Calculated properties

At the ωB97M-V/C-PCM//B3LYP-D4 level, the aqueous cleavage of the Zr-O bond of Zr(OH)3-OZr(OH)3 (a cluster model of ZrO2) by H2PO4⁻ (3 further explicit waters, etchant at 1 mol/L, a path on which the metal first binds the new group) (remark: this method missed its lab check; the metal has fewer neighbors than in many solids, so may react far more easily than its film; the metal may hold too few waters; ωB97M-V's barriers on metals are below measured ones; forms with a further bridge, which can be much lower, were left out) shows a Gibbs energy barrier at 25 °C (largest rise from the reactants or any minimum reached first) of 73.2 kJ/mol and a log10 of the Eyring rate per bond in s⁻¹ (25 °C, 1 mol/L of etchant) of 0.0.

According to r2SCAN, an O atom (bonded to 3 Ga; 3.53 Å from the defect) at interstitial H (charge +1; as a hydroxyl; nearest metals Ga at 2.5 Å, Ga at 2.6 Å, Ga at 2.9 Å, Ga at 3.0 Å and Ga at 3.3 Å) in a-Ga₂O₃ (remark: not checked against measurements; a learned potential made the glass; without the cell's charged background, about 0.2 eV higher per unit of positive charge; with the core hole its sign may differ) has an initial-state O 1s binding-energy shift (relative to its element's mean in the defect-free film) of 0.21 eV and an initial-state O 1s binding-energy shift (relative to the same atom without the defect) of 0.11 eV.

According to vdW-DF2, Ru(C5H5)2 adsorbed on the clean Cu(111) surface (undissociated, 1.14 molecules/nm²) (remark: the same calculation in r2SCAN+rVV10 missed its lab check) has an adsorption energy (negative if bound) of -0.45 eV.

According to ωB97M-V/SMD//B3LYP-D4, the transition state in the aqueous cleavage of the Si-Si bond of SiH3-SiH3 (a cluster model of silicon) by HF with acetic acid (3 further explicit waters, etchant at 1 mol/L, its parts already together, direct path with no adduct; at this point: Si-F forms, Si-Si breaks and 4 H transfers) has a Si-Si Wiberg bond order (bond to the leaving group) of 0.15, an intrinsic atomic orbital charge on the central Si of 1.00 e, an intrinsic atomic orbital charge on the leaving Si of -0.13 e and a Si-F Wiberg bond order (forming bond) of 0.55.

At the ωB97X-D3(BJ) level, TiCl₄ + HN(CH₃)₂ → Ti(N(CH₃)₂)Cl₃ + HCl (protonolysis, gas phase) shows a Ti-Cl distance (reacting bond in the first reactant) of 2.16 Å, a Ti-Cl Mayer bond order (reacting bond in the first reactant) of 1.20, a Hirshfeld charge on the Ti in the first reactant of 0.42 e, a H-N distance (reacting bond in the second reactant) of 1.01 Å and a H-N Mayer bond order (reacting bond in the second reactant) of 0.98.

At the r2SCAN+rVV10 level, wurtzite GaN with Sc on 37.5% of the cation sites (stress-free, one quasi-random Ga30Sc18N48 cell) (remark: this method missed its lab check) shows an optical permittivity perpendicular to c of 5.79 and an optical permittivity along c of 5.97.

At the r2SCAN on r2SCAN+rVV10 geometries level, a surface O atom (bonded to H and 2 Al, and to Ru of the adsorbate; donating 2 H bonds to O; 0.1 Å above the adsorbate-free surface's top heavy atom) beside the adsorbed product of the step Ru(dmbd)(CO)3 → Ru(dmbd)(CO)2* + CO (dmbd = 2,3-dimethylbutadiene) on hydroxylated α-Al2O3(0001), with 15.3 bridging OH per nm² (coverage 0.73 per nm²) (remark: the product may have lower forms) shows a Bader charge of O (ground state) of -1.44 e and a Bader charge of O (with the core hole, counting its charge) of -0.92 e.

At the r2SCAN-D4//PBE0-D3(BJ) level, the gas-phase reaction [AlH2(OMe)]2 → 2 AlH2(OMe) (remark: not checked against measurements) shows a dissociation enthalpy at 298 K of 247.4 kJ/mol.

At the r2SCAN+rVV10 level, one Hf atom on free-standing pristine monolayer 1H-MoSe2 (where it lands, in a periodic sheet of 81 atoms) shows a highest filled level relative to the vacuum (on the atom's side) of -4.17 eV and a lowest empty level relative to the vacuum (on the atom's side) of -3.82 eV.

At the rev-vdW-DF2 level, the band of the skeletal bend at C bonded to As and three C (mixed with the bend of AsH bonded to Al and C; bend of AsH bonded to three Al; the 2nd highest in wavenumber of 3 such; one mode per cell) at the reacting site after the step AsH2C(CH3)3(g) → AsHC(CH3)3* + H* (at two bonded surface atoms (bare Al and bare As)) on clean AlAs(110) (1.4 nm² surface cell) (remark: the product may have lower forms) shows a harmonic wavenumber of 507 cm-1.

At the HISS level, a substitutional chromium impurity at the hafnium site in monoclinic hafnium oxide (P2₁/c) (M_tot = 2 μ_B at q = +2, M_tot = 1 μ_B at q = +1) (remark: the same atoms are lower as another defect; such values missed their lab check) shows a relaxation energy (charge +2, from the geometry of charge +1) of 1.31 eV, a Huang Rhys factor (charge +2, from the geometry of charge +1) of 44, an effective phonon energy (charge +2, along the +2/+1 configuration coordinate) of 25 meV, a relaxation energy (charge +1, from the geometry of charge +2) of 1.14 eV, a Huang Rhys factor (charge +1, from the geometry of charge +2) of 36 and an effective phonon energy (charge +1, along the +2/+1 configuration coordinate) of 26 meV.

At the r2SCAN + T-matrix and Boltzmann transport level, a substitutional tellurium impurity at the arsenic site in zinc-blende gallium arsenide (F4̄3m) (1×10²⁰ cm⁻³ of defects in the +1 charge state, neglecting phonon-carrier scattering) (remark: this method missed its lab check on dopants that give free carriers) shows a lattice thermal conductivity at 300 K (with only the defect's mass change) of 36.4 W/(m K).